Relaxed structures from a DFT study of a Si dangling bond (backed by three O) near the interface of SiO2 on Si(001)

They can include metastable forms and reference structures, such as a clean host or a free molecule. Learned potentials proposed many of the starting structures, and made any amorphous part.

A reaction's end (FH7O87Si166), relaxed in r2SCAN:
261
Lattice="12.1738 0 0 0 12.1738 0 -0.3008 0.1299 29.8115" pbc="T T T"
O 5.988 6.064 0.102
Si 9.376 11.248 0.107
O 3.819 1.383 0.22
Si 2.49 8.963 0.412
Si 2.271 0.911 0.546
O 10.432 10.082 0.469
Si 4.497 5.547 0.635
Si 11.76 7.674 0.625
Si 7.13 10.563 0.625
Si 5.297 1.917 0.704
Si 11.918 3.904 0.731
Si 7.476 6.613 0.671
Si 9.57 3.276 0.897
O 9.897 0.294 1.02
Si 2.333 10.98 1.7
Si 3.535 7.338 1.822
Si 6.125 0.073 1.924
Si 1.125 2.429 1.948
Si 7.216 8.586 1.929
Si 10.924 9.427 1.914
Si 8.425 4.961 2.035
Si 12.12 5.865 1.981
Si 4.831 3.734 2.072
Si 9.674 1.387 2.222
Si 5.339 8.006 3.24
Si 0.521 10.415 3.168
Si 4.187 11.558 3.153
Si 2.927 3.138 3.315
Si 1.78 6.638 3.259
Si 9.054 9.089 3.324
Si 7.814 0.684 3.434
Si 6.653 4.282 3.412
Si 10.261 5.554 3.382
Si 11.593 1.78 3.451
Si 1.131 8.545 4.543
Si 3.554 1.219 4.564
Si 6.001 6.177 4.643
Si 4.761 9.799 4.631
Si 10.884 3.678 4.692
Si 2.373 4.915 4.723
Si 8.451 10.956 4.667
Si -0.043 12.107 4.726
Si 7.212 2.478 4.788
Si 9.66 7.34 4.757
Si 1.786 0.607 6.018
Si 5.338 1.833 6.022
Si 0.527 4.305 6.047
Si 4.209 5.527 6.04
Si 11.528 7.968 6.019
Si 2.935 9.153 5.972
Si 6.603 10.365 6.012
Si 10.265 11.554 6.048
Si 9.071 3.072 6.078
Si 7.808 6.734 6.059
Si 9.671 1.227 7.397
Si 1.146 2.453 7.368
Si 4.781 3.675 7.383
Si 8.433 4.901 7.413
Si -0.07 6.133 7.392
Si 3.569 7.352 7.379
Si 7.208 8.556 7.411
Si 10.881 9.753 7.418
Si 2.361 10.963 7.381
Si 5.989 12.191 7.378
Si 7.824 0.637 8.734
Si 11.496 1.855 8.742
Si 2.959 3.077 8.739
Si 1.755 6.724 8.749
Si 4.174 11.571 8.747
Si 6.603 4.27 8.759
Si 10.272 5.521 8.75
Si 5.389 7.938 8.768
Si 9.044 9.143 8.773
Si 0.532 10.392 8.757
Si -0.076 0.052 10.117
Si 3.561 1.244 10.091
Si 7.231 2.456 10.115
Si 10.896 3.689 10.105
Si 2.372 4.896 10.112
Si 5.985 6.091 10.132
Si 9.637 7.304 10.138
Si 1.122 8.548 10.093
Si 4.783 9.764 10.119
Si 8.432 10.996 10.102
Si 5.389 1.843 11.448
Si 2.945 9.136 11.445
Si 1.744 0.66 11.481
Si 9.06 3.101 11.467
Si 0.564 4.274 11.47
Si 4.168 5.49 11.521
Si 7.811 6.678 11.507
Si 11.478 7.929 11.46
Si 6.606 10.397 11.466
Si 10.255 11.626 11.456
Si 9.675 1.295 12.824
Si -0.039 6.099 12.807
Si 7.182 8.547 12.789
Si 10.829 9.771 12.773
Si 2.327 10.962 12.77
Si 5.99 12.224 12.835
Si 1.182 2.482 12.892
Si 4.802 3.632 12.854
Si 8.438 4.863 12.916
Si 3.529 7.344 12.854
Si 8.983 9.199 14.121
Si 0.496 10.334 14.097
Si 4.132 11.549 14.137
Si 7.824 0.749 14.169
Si 11.49 1.905 14.212
Si 10.345 5.516 14.18
Si 1.732 6.688 14.245
Si 5.369 7.975 14.168
Si 3.042 3.009 14.292
Si 6.574 4.222 14.283
Si 9.709 7.402 15.437
Si 8.359 11.063 15.442
Si -0.107 12.164 15.435
Si 5.967 6.158 15.492
Si 1.047 8.539 15.547
Si 3.58 1.097 15.639
Si 10.909 3.718 15.628
Si 2.5 4.889 15.607
Si 4.767 9.778 15.554
Si 7.148 2.394 15.76
Si 7.93 6.594 16.655
Si 10.268 11.438 16.727
Si 1.77 0.09 16.827
Si 2.824 9.331 16.817
Si 6.429 10.926 16.785
Si 8.888 3.562 16.9
Si 0.668 4.307 16.913
Si 11.249 8.463 16.875
Si 5.53 1.046 17.003
Si 4.301 5.572 17.026
O 8.293 5.074 17.147
O 10.741 9.961 17.257
O 2.297 10.794 17.333
O 0.403 5.746 17.629
H 4.793 4.339 17.713
H 10.023 0.143 17.903
O 7.822 7.633 17.907
O 1.005 3.276 18.138
O 3.051 8.404 18.16
O 6.868 10.167 18.186
O 1.296 0.688 18.282
O 9.25 3.122 18.438
O 11.365 7.849 18.385
Si 4.128 7.29 18.675
Si 11.717 6.353 18.849
Si 7.01 8.68 18.824
O 10.368 5.501 19.028
O 5.517 8.085 18.984
Si 1.579 2.081 19.053
Si 4.589 1.346 19.197
O 3.189 2.212 19.229
Si 9.666 4.169 19.614
H 1.652 11.137 19.769
O 4.268 12.02 19.783
O 3.705 6.67 20.124
O 5.611 2.122 20.183
O 0.45 6.385 20.171
O 7.846 8.822 20.197
O 8.385 4.64 20.448
O 0.786 1.998 20.46
O 10.769 3.443 20.511
O 2.039 10.769 20.572
O 6.05 5.726 20.808
O 10.589 0.894 21.138
O 7.992 1.469 21.059
O 8.741 11.152 21.13
Si 3.468 11.375 21.059
Si 11.536 2.217 21.196
H 1.703 8.876 21.184
Si 4.677 6.367 21.396
Si 6.541 2.019 21.503
Si 7.242 4.922 21.533
Si 8.126 9.708 21.523
Si 9.108 0.456 21.648
Si 0.517 6.978 21.661
O 4.227 10.133 21.731
O 1.665 8.129 21.808
O 11.248 7.591 22.029
O 6.709 3.506 22.118
O 3.313 0.369 22.168
O 5.046 7.714 22.201
O 3.993 5.254 22.346
O 6.725 9.838 22.293
O 9.181 9.033 22.521
O 5.846 1.046 22.607
O 0.877 5.76 22.644
Si 5.251 9.264 22.612
O 11.78 2.67 22.729
O 7.744 5.832 22.777
Si 4.32 1.124 23.184
O 3.913 2.681 23.153
O 9.94 4.568 23.194
Si 10.359 8.211 23.222
H 1.955 8.898 23.205
O 9.016 0.575 23.262
Si 3.876 4.223 23.587
Si 10.991 3.531 23.853
Si 8.923 5.638 23.867
F 2.178 9.429 23.959
O 9.705 7.026 24.116
Si 1.103 5.325 24.181
O 11.29 9.108 24.2
O 5.07 9.432 24.214
O 2.443 4.457 24.288
O 11.276 0.239 24.46
Si 9.838 0.953 24.595
O 4.238 0.436 24.653
O -0.109 4.383 24.707
O 5.033 4.507 24.691
O 10.109 2.538 24.767
O 1.685 12.052 24.924
O 1.2 6.667 25.051
O 4.812 7.054 25.153
O 8.362 5.093 25.27
Si 5.463 8.499 25.476
O 7.09 8.451 25.641
Si 0.219 12.159 25.588
Si 3.076 12.26 25.73
Si 11.204 9.361 25.81
O 9.042 0.466 25.891
Si 4.931 5.614 25.871
O 9.611 9.422 26.083
O -0.219 10.735 26.265
Si 1.13 7.349 26.513
O 0.306 1.302 26.576
O 11.877 8.12 26.624
O 2.293 8.45 26.633
Si 8.103 9.254 26.625
O 2.916 1.365 26.728
O 3.28 10.976 26.684
Si 7.736 5.064 26.752
O 3.647 5.253 26.763
O 6.26 5.718 26.774
O 7.474 10.739 26.808
O 4.846 8.988 26.897
O 7.466 3.538 27.193
Si 8.277 12.092 27.181
Si 3.345 9.478 27.277
Si 1.564 1.894 27.459
O 1.76 3.513 27.631
O 1.336 6.15 27.607
O 7.26 1.018 27.769
Si 2.463 4.981 27.82
O 8.727 5.876 27.753
O 8.215 8.485 28.042
Si 7.285 2.501 28.41
O 9.333 11.735 28.355
Si 8.759 7.147 28.793
O 1.281 1.174 28.887
O 3.069 9.448 28.88
H -0.159 4.268 29.133
O 5.893 2.609 29.247
H 6.043 10.478 29.193
O 3.165 5.145 29.276
O 10.295 7.401 29.32
O 8.563 2.776 29.356
O 0.698 8.459 29.808

A reaction's end (FH7O87Si166), relaxed in r2SCAN:
261
Lattice="12.1738 0 0 0 12.1738 0 -0.3008 0.1299 29.8115" pbc="T T T"
O 5.981 6.081 0.081
Si 9.366 11.256 0.088
O 3.817 1.399 0.192
Si 2.468 8.955 0.376
Si 2.27 0.931 0.538
O 10.428 10.1 0.455
Si 4.492 5.567 0.621
Si 11.734 7.683 0.613
Si 7.122 10.573 0.61
Si 5.297 1.934 0.675
Si 11.916 3.915 0.712
Si 7.467 6.625 0.657
Si 9.567 3.293 0.871
O 9.883 0.318 0.981
Si 2.334 10.985 1.661
Si 3.527 7.352 1.805
Si 6.122 0.09 1.901
Si 1.124 2.445 1.937
Si 7.212 8.598 1.915
Si 10.916 9.44 1.901
Si 4.829 3.747 2.049
Si 8.422 4.973 2.016
Si 12.11 5.875 1.963
Si 9.669 1.402 2.194
Si 0.524 10.423 3.143
Si 4.184 11.568 3.126
Si 1.773 6.649 3.239
Si 5.333 8.019 3.223
Si 2.929 3.151 3.299
Si 9.049 9.101 3.31
Si 7.814 0.696 3.411
Si 11.587 1.789 3.429
Si 6.65 4.292 3.39
Si 10.256 5.562 3.367
Si 3.554 1.227 4.542
Si 1.132 8.556 4.523
Si 6 6.187 4.623
Si 4.76 9.813 4.611
Si 8.45 10.969 4.649
Si 10.883 3.686 4.674
Si 2.373 4.927 4.704
Si 9.66 7.351 4.739
Si -0.04 12.116 4.701
Si 7.212 2.489 4.767
Si 1.788 0.616 5.997
Si 5.34 1.841 6.001
Si 0.528 4.313 6.026
Si 4.209 5.537 6.021
Si 7.808 6.744 6.039
Si 11.529 7.978 6
Si 2.937 9.163 5.953
Si 6.603 10.377 5.992
Si 10.269 11.563 6.026
Si 9.071 3.08 6.059
Si 1.15 2.461 7.347
Si 9.676 1.236 7.377
Si 4.783 3.683 7.362
Si 8.435 4.911 7.393
Si -0.067 6.142 7.371
Si 3.573 7.362 7.36
Si 7.211 8.567 7.39
Si 10.885 9.763 7.398
Si 2.363 10.972 7.361
Si 5.992 12.202 7.36
Si 7.83 0.645 8.713
Si 11.502 1.863 8.722
Si 2.963 3.084 8.72
Si 6.606 4.279 8.739
Si 10.276 5.528 8.728
Si 1.759 6.733 8.729
Si 5.395 7.947 8.749
Si 0.536 10.4 8.738
Si 4.178 11.578 8.728
Si 9.049 9.152 8.752
Si -0.07 0.058 10.097
Si 3.566 1.25 10.072
Si 7.239 2.465 10.094
Si 10.904 3.698 10.084
Si 2.378 4.905 10.092
Si 5.992 6.1 10.114
Si 9.643 7.311 10.114
Si 1.127 8.555 10.075
Si 4.791 9.772 10.1
Si 8.441 11.005 10.08
Si 5.397 1.849 11.425
Si 9.071 3.107 11.445
Si 11.482 7.932 11.44
Si 2.952 9.144 11.425
Si 6.617 10.403 11.443
Si 10.263 11.632 11.437
Si 1.75 0.665 11.462
Si 0.572 4.282 11.453
Si 4.174 5.502 11.501
Si 7.822 6.685 11.488
Si 6.002 0.056 12.811
Si 9.685 1.303 12.805
Si 4.811 3.641 12.827
Si -0.029 6.107 12.792
Si 3.535 7.354 12.837
Si 7.197 8.556 12.769
Si 10.835 9.773 12.75
Si 2.336 10.967 12.753
Si 1.188 2.486 12.872
Si 8.456 4.869 12.895
Si 7.835 0.751 14.146
Si 5.38 7.988 14.143
Si 8.996 9.202 14.108
Si 0.502 10.327 14.073
Si 4.146 11.559 14.115
Si 11.501 1.906 14.198
Si 6.589 4.226 14.249
Si 10.363 5.515 14.171
Si 1.739 6.702 14.235
Si 3.052 3.017 14.264
Si 9.732 7.405 15.424
Si 8.373 11.07 15.427
Si -0.095 12.154 15.404
Si 5.986 6.163 15.45
Si 1.053 8.552 15.547
Si 4.777 9.788 15.534
Si 3.594 1.11 15.61
Si 10.932 3.717 15.626
Si 2.508 4.893 15.58
Si 7.161 2.402 15.73
Si 7.944 6.594 16.621
Si 10.287 11.44 16.712
Si 1.782 0.108 16.791
Si 2.835 9.356 16.806
Si 6.44 10.935 16.766
Si 8.898 3.564 16.879
Si 0.691 4.331 16.919
Si 11.258 8.463 16.888
Si 5.545 1.065 16.979
Si 4.318 5.577 16.973
O 8.299 5.074 17.122
O 10.735 9.959 17.25
O 2.34 10.832 17.306
O 0.405 5.789 17.586
H 4.809 4.348 17.669
H 10.043 0.157 17.879
O 7.828 7.637 17.87
O 3.069 8.412 18.132
O 1.264 0.782 18.179
O 1.044 3.366 18.192
O 6.874 10.169 18.167
O 9.237 3.115 18.421
O 11.357 7.847 18.399
Si 4.138 7.283 18.622
Si 11.731 6.348 18.843
Si 7.012 8.675 18.789
Si 1.583 2.1 19.037
O 10.387 5.474 18.993
O 5.523 8.077 18.952
Si 4.625 1.392 19.182
O 3.195 2.197 19.236
Si 9.674 4.158 19.594
O 4.377 12.06 19.796
O 3.74 6.585 20.035
O 5.625 2.183 20.187
O 0.445 6.314 20.17
O 7.84 8.798 20.17
O 0.786 1.979 20.444
O 8.403 4.645 20.437
O 10.757 3.412 20.498
F 2.13 10.99 20.515
O 6.058 5.696 20.809
Si 3.554 11.401 21.028
O 10.584 0.862 21.113
O 7.991 1.459 21.055
O 8.71 11.132 21.091
Si 11.532 2.187 21.172
Si 4.66 6.332 21.346
Si 6.556 2.043 21.503
Si 7.27 4.93 21.531
Si 8.147 9.67 21.493
Si 9.103 0.426 21.616
O 4.287 10.111 21.625
Si 0.636 6.879 21.666
O 1.961 7.761 21.787
O 6.759 3.514 22.144
O 5.045 7.681 22.145
O 11.474 7.714 22.065
O 3.344 0.308 22.214
O 3.969 5.224 22.303
H 1.941 8.61 22.287
O 6.77 9.755 22.322
O 9.266 9.009 22.436
Si 5.263 9.222 22.547
O 5.848 1.076 22.612
O 0.714 5.568 22.624
O 11.763 2.615 22.718
O 7.792 5.858 22.757
O 9.017 0.5 23.235
Si 4.33 1.136 23.199
O 3.869 2.675 23.151
O 9.974 4.564 23.179
Si 10.448 8.232 23.178
O 1.713 9.8 23.366
H 1.873 10.748 23.431
Si 3.853 4.227 23.564
H 0.782 9.689 23.611
Si 10.985 3.489 23.838
Si 8.978 5.658 23.837
O 9.799 7.034 24.057
O 4.987 9.415 24.142
Si 1.044 5.264 24.167
O 11.287 9.187 24.215
O 2.442 4.49 24.3
O 11.277 0.241 24.465
Si 9.813 0.923 24.565
O 4.235 0.462 24.678
O 10.05 2.511 24.721
O 5.029 4.499 24.655
O -0.109 4.275 24.751
O 1.087 6.652 24.989
O 1.673 12.083 24.951
O 4.8 7.045 25.105
O 8.418 5.138 25.252
Si 5.425 8.503 25.411
O 7.053 8.49 25.579
Si 0.195 12.197 25.621
Si 3.075 0.132 25.761
Si 4.942 5.612 25.83
Si 11.165 9.396 25.839
O 9.028 0.429 25.863
O 9.572 9.443 26.073
O -0.237 10.765 26.291
Si 1.101 7.367 26.439
O 2.248 8.508 26.463
O 0.291 1.346 26.582
O 11.851 8.142 26.613
Si 8.054 9.264 26.599
O 2.902 1.411 26.742
Si 7.756 5.076 26.718
O 6.283 5.736 26.714
O 3.26 11.007 26.693
O 3.677 5.254 26.751
O 4.801 8.993 26.828
O 7.43 10.746 26.805
O 7.468 3.549 27.15
Si 3.302 9.476 27.213
Si 8.256 12.091 27.165
Si 1.548 1.947 27.467
O 1.745 3.563 27.616
O 1.372 6.207 27.555
O 7.258 1.037 27.742
O 8.728 5.872 27.748
Si 2.475 5.02 27.795
O 8.168 8.467 27.997
O 9.317 11.727 28.33
Si 7.284 2.523 28.378
Si 8.739 7.152 28.775
O 3.01 9.38 28.805
O 1.263 1.217 28.885
H -0.156 4.283 29.115
O 5.89 2.627 29.214
H 6.033 10.484 29.179
O 8.56 2.803 29.324
O 3.155 5.181 29.258
O 10.271 7.429 29.298
O 0.671 8.462 29.789

A reaction's end (FH7O87Si166), relaxed in r2SCAN:
261
Lattice="12.1738 0 0 0 12.1738 0 -0.3008 0.1299 29.8115" pbc="T T T"
O 0.974 8.331 0
O 5.98 6.077 0.102
Si 9.365 11.254 0.119
O 3.816 1.392 0.213
Si 2.472 8.948 0.403
Si 2.264 0.933 0.542
O 10.422 10.091 0.481
Si 4.493 5.56 0.643
Si 11.734 7.682 0.63
Si 7.12 10.57 0.631
Si 5.295 1.923 0.7
Si 11.915 3.911 0.732
Si 7.469 6.625 0.668
Si 9.567 3.289 0.889
O 9.887 0.307 1.02
Si 2.329 10.985 1.674
Si 3.525 7.344 1.83
Si 6.118 0.082 1.927
Si 7.21 8.593 1.933
Si 10.914 9.433 1.925
Si 1.12 2.439 1.955
Si 8.42 4.971 2.031
Si 12.107 5.872 1.98
Si 4.828 3.74 2.07
Si 9.665 1.402 2.22
Si 4.177 11.562 3.146
Si 5.332 8.013 3.244
Si 0.522 10.419 3.162
Si 2.926 3.144 3.317
Si 1.769 6.643 3.26
Si 9.046 9.096 3.332
Si 7.809 0.693 3.436
Si 6.65 4.288 3.409
Si 10.253 5.558 3.385
Si 11.585 1.788 3.452
Si 1.128 8.551 4.543
Si 3.549 1.222 4.562
Si 5.997 6.181 4.644
Si 4.755 9.807 4.63
Si 10.879 3.684 4.696
Si 2.368 4.92 4.724
Si 8.446 10.964 4.67
Si -0.045 12.111 4.721
Si 7.208 2.486 4.789
Si 9.655 7.345 4.761
Si 1.782 0.61 6.017
Si 5.335 1.836 6.021
Si 0.524 4.308 6.049
Si 4.205 5.53 6.041
Si 11.525 7.973 6.02
Si 2.933 9.156 5.974
Si 6.598 10.371 6.013
Si 10.265 11.558 6.047
Si 9.067 3.075 6.08
Si 7.805 6.738 6.062
Si 9.672 1.23 7.398
Si 1.144 2.455 7.368
Si 4.777 3.676 7.384
Si 8.431 4.904 7.416
Si -0.071 6.137 7.393
Si 3.568 7.354 7.381
Si 7.206 8.561 7.412
Si 10.88 9.756 7.42
Si 2.356 10.966 7.381
Si 5.987 12.195 7.38
Si 7.825 0.638 8.733
Si 11.497 1.857 8.744
Si 2.957 3.077 8.742
Si 4.17 11.572 8.747
Si 6.601 4.272 8.76
Si 10.272 5.521 8.751
Si 1.754 6.726 8.751
Si 5.389 7.938 8.77
Si 9.044 9.145 8.775
Si 0.53 10.392 8.76
Si -0.075 0.052 10.119
Si 3.559 1.242 10.094
Si 7.234 2.457 10.114
Si 10.9 3.691 10.108
Si 2.372 4.897 10.113
Si 5.986 6.092 10.135
Si 9.638 7.303 10.138
Si 1.122 8.547 10.098
Si 4.78 9.765 10.117
Si 8.436 10.999 10.103
Si 5.391 1.843 11.444
Si 2.946 9.135 11.45
Si 1.743 0.655 11.488
Si 9.065 3.096 11.466
Si 0.569 4.274 11.477
Si 4.167 5.495 11.522
Si 7.816 6.674 11.511
Si 11.477 7.921 11.464
Si 6.606 10.396 11.457
Si 10.26 11.627 11.461
Si 9.683 1.297 12.833
Si 4.804 3.635 12.847
Si -0.032 6.096 12.818
Si 7.181 8.549 12.781
Si 10.83 9.765 12.771
Si 2.329 10.957 12.78
Si 5.995 12.222 12.825
Si 1.184 2.478 12.898
Si 8.45 4.855 12.918
Si 3.526 7.344 12.862
Si 8.98 9.198 14.112
Si 0.496 10.311 14.103
Si 4.145 11.552 14.134
Si 7.826 0.74 14.164
Si 11.499 1.902 14.23
Si 10.359 5.497 14.193
Si 5.373 7.977 14.165
Si 3.05 3.007 14.289
Si 6.579 4.218 14.271
Si 1.732 6.694 14.267
Si 9.712 7.399 15.413
Si 8.366 11.061 15.444
Si -0.099 12.143 15.427
Si 5.982 6.156 15.478
Si 4.772 9.781 15.55
Si 3.598 1.101 15.634
Si 2.509 4.881 15.609
Si 1.04 8.537 15.588
Si 7.147 2.387 15.746
Si 10.933 3.711 15.669
Si 7.947 6.581 16.64
Si 10.279 11.429 16.731
Si 1.785 0.098 16.804
Si 2.834 9.351 16.827
Si 6.439 10.915 16.791
Si 8.881 3.543 16.894
Si 11.219 8.446 16.893
Si 5.544 1.043 17.016
Si 0.701 4.332 16.965
Si 4.32 5.558 17.005
O 8.295 5.058 17.135
O 10.719 9.946 17.267
O 2.344 10.827 17.34
O 0.449 5.797 17.631
H 4.814 4.327 17.695
H 10.035 0.144 17.9
O 7.848 7.62 17.894
O 3.113 8.412 18.145
O 1.271 0.783 18.195
O 6.879 10.145 18.189
O 1.055 3.373 18.253
O 9.178 3.066 18.437
O 11.208 7.771 18.371
Si 4.155 7.27 18.648
Si 11.698 6.325 18.85
Si 7.032 8.655 18.817
O 10.409 5.371 18.955
O 5.548 8.045 18.985
Si 1.601 2.094 19.061
Si 4.641 1.353 19.235
O 3.209 2.169 19.288
Si 9.661 4.103 19.596
F 0.823 9.266 19.698
O 4.373 12.025 19.855
H 1.245 10.081 19.973
O 3.723 6.625 20.084
O 5.648 2.128 20.244
O 0.378 6.34 20.201
O 7.855 8.784 20.201
O 0.797 1.896 20.473
O 10.75 3.344 20.485
O 8.423 4.649 20.451
O 1.958 11.219 20.688
O 6.07 5.713 20.816
H 1.376 11.984 20.785
O 8.048 1.477 21.1
O 8.711 11.128 21.111
Si 3.518 11.463 21.12
O 10.625 0.813 21.178
Si 11.538 2.163 21.204
H 1.9 8.528 21.26
Si 4.675 6.34 21.37
Si 7.285 4.945 21.538
Si 8.099 9.685 21.52
Si 6.603 2.043 21.55
Si 9.124 0.406 21.663
Si 0.511 6.908 21.701
O 4.109 10.073 21.664
O 1.8 7.851 21.938
O 11.29 7.653 22.052
O 6.775 3.532 22.151
O 5.038 7.696 22.166
O 6.659 9.848 22.233
O 3.452 0.388 22.286
O 3.997 5.232 22.329
O 9.141 9.028 22.549
Si 5.192 9.249 22.549
O 5.948 1.102 22.709
O 11.784 2.651 22.724
O 0.705 5.625 22.669
O 7.798 5.87 22.767
O 3.955 2.7 23.234
O 9.982 4.587 23.211
Si 10.372 8.246 23.226
O 9.034 0.468 23.279
Si 4.432 1.17 23.297
Si 3.885 4.255 23.608
Si 10.996 3.507 23.858
Si 8.964 5.663 23.87
O 9.748 7.048 24.133
Si 1.058 5.283 24.199
O 11.274 9.176 24.209
O 4.974 9.445 24.152
O 2.452 4.498 24.301
O 11.33 0.261 24.445
Si 9.859 0.915 24.586
O 10.065 2.51 24.72
O 5.051 4.549 24.699
O 4.312 0.469 24.757
O -0.094 4.284 24.772
O 1.124 6.652 25.04
O 1.735 12.034 24.96
O 4.807 7.082 25.123
O 8.382 5.113 25.265
Si 5.436 8.539 25.422
O 7.064 8.529 25.572
Si 0.249 12.182 25.596
Si 3.11 0.128 25.793
Si 11.184 9.403 25.821
O 9.099 0.427 25.902
Si 4.949 5.661 25.87
O 9.594 9.458 26.097
O -0.221 10.771 26.278
Si 1.117 7.389 26.475
O 2.267 8.531 26.485
O 0.329 1.339 26.559
O 11.867 8.16 26.624
Si 8.074 9.279 26.605
Si 7.746 5.09 26.743
O 2.924 1.423 26.755
O 3.675 5.299 26.776
O 6.288 5.787 26.756
O 4.823 9.015 26.849
O 7.454 10.763 26.818
O 3.289 11.026 26.763
O 7.435 3.572 27.187
Si 8.288 12.099 27.184
Si 3.324 9.486 27.25
Si 1.561 1.956 27.462
O 1.751 3.578 27.609
O 1.38 6.236 27.603
O 7.28 1.05 27.736
Si 2.475 5.035 27.817
O 8.742 5.876 27.756
O 8.166 8.467 27.998
Si 7.284 2.523 28.398
O 9.325 11.735 28.367
Si 8.742 7.159 28.782
O 3.031 9.361 28.84
O 1.265 1.241 28.888
H -0.155 4.277 29.135
O 5.894 2.605 29.241
H 6.035 10.485 29.198
O 8.565 2.801 29.339
O 3.158 5.167 29.281
O 10.271 7.434 29.315
